We ran DFT (r2SCAN) on Nb2BC (Cmcm) (spin-orbit: if heavy) and found that its logarithmic mean energy of the phonons that couple in r2SCAN, with any correction for spin-orbit coupling is 27.3 meV, its London penetration depth without defects in r2SCAN, with any correction for spin-orbit coupling is 52 nm, its coherence length without defects in r2SCAN, with any correction for spin-orbit coupling is 111 nm, its spread of the superconducting gap over the Fermi surface in r2SCAN, with any correction for spin-orbit coupling is 153 % and its product of λ and the phonons' mean square energy in r2SCAN, with any correction for spin-orbit coupling is 934 meV².

We ran r²SCAN+U on Cs4BiFeO6 (Amm2) and found that its formation energy is -1.5 eV per atom.

We ran DFT (r2SCAN) on the strontium ytterbium zinc oxide SrYbZn2O4 (P21/c) (remark: the magnetic order is undecided) and found that its magnetic moment is 0.0 μB per atom.

When Cu24OTe16 (Pmm2) is calculated with DFT (r2SCAN), the calculated band gap is 0.0 eV.